DFT results

crystal; system; functional; result
α-cristobalite SiO2(101) with a single-silanol density of 4.9 nm⁻²; "reaction O-AlMeCl* + H → O-AlCl(CH2)* + H2 (hydrogen abstraction by a radical; following O-H* + AlMe2Cl → O-AlMeCl* + CH4; the grafted Al is bonded to one O and one OH of the surface), in-plane supercell area of 1.63 nm²"; r²SCAN+rVV10; "highest occupied orbital energy E_HOMO of the reacted slab (vacuum level at zero, any gaseous product desorbed) -6.10 eV; vacuum-aligned lowest empty level of the slab after reaction and purge of any gaseous product -2.95 eV; difference in surface-normal dipole per cell, reacted surface without any gaseous product minus the step's starting surface (positive towards the vacuum) 0.00 e Å"
hydroxylated α-Al2O3(1-102), with 4.1 terminal OH and 4.1 bridging OH per nm²; etch step *Al + *OH + HF(g) → *Al-F + H2O(g) (HF turning OH into H2O), 1.22 nm² cell; r²SCAN+rVV10; "pre-reaction highest occupied energy level of the slab with respect to vacuum -6.53 eV; vacuum-aligned LUMO level of the starting slab -1.34 eV; highest occupied orbital energy ε_HOMO of the slab relative to E_vac (post-step, any volatile product removed) -6.79 eV; vacuum-aligned lowest unoccupied level of the product slab, free of gaseous products -1.76 eV"